First-principles data

Calculations on the etch step (*O)3Si(OH) + HF(g) + H2O(g) → (*O)2SiF(OH) + *OH + H2O(g) (HF breaking the Si-O back bond, with H2O as the proton's relay) on a-SiO2, surface OH number density = 4.1 per nm² (at a site where one Si atom starts bonded to O at 1.59, O at 1.61, O at 1.64, O at 1.65 Å, 1.45 nm² cell) with transition-state theory on ωB97M-V//r²SCAN+rVV10 with a CCSD(T) cluster correction (remark: r2SCAN+rVV10 missed its lab check on barriers; one patch of a glass that a learned potential made; one site of one small amorphous model; the surface is metastable, as it has a lower form) yield a lg(k/s⁻¹) at 25 °C, reactant already adsorbed of -5.9, a lg(k/s⁻¹) at 250 °C, reactant already adsorbed of 1.4 and a lg(k/s⁻¹) at 600 °C, reactant already adsorbed of 5.2.
With transition-state theory on RPBE//r²SCAN+rVV10, we obtain for the etch step (*Si)2SiCl2 → the surface without it + SiCl2(g) (SiCl2 leaving; once the site has reacted with 1 Cl2) on Si(100)-(2×1) slab fully Cl-capped at the dimers, one Cl per dimer atom (1.18 nm² cell) (remark: r2SCAN+rVV10 missed its lab check on barriers; includes the strain of a crowded layer; the products lie above the transition state) a log10[k(25 °C)/s⁻¹] for crossing the barrier of 5.6, a log10[k(250 °C)/s⁻¹] for crossing the barrier of 9.3 and a log10[k(600 °C)/s⁻¹] for crossing the barrier of 11.3.
Calculations on the reaction PH2* + H* → PH* + H2(g) (elimination from an adsorbed fragment; the group's H leaves with the other site's H, and its P atom bonds to that site) at neighbouring atoms of two dimers in one row (Ge-PH2 and Ge-H) on 2×1-reconstructed Si(001), otherwise H-terminated (2.36 nm² cell) with transition-state theory on r²SCAN+rVV10 (remark: not checked against measurements; a spin crossing wasn't calculated) yield a lg(k/s⁻¹) at 400 °C of -0.6, a lg(k/s⁻¹) at 600 °C of 3.0, a lg(k/s⁻¹) at 800 °C of 5.3 and a lg(k/s⁻¹) at 1000 °C of 6.9.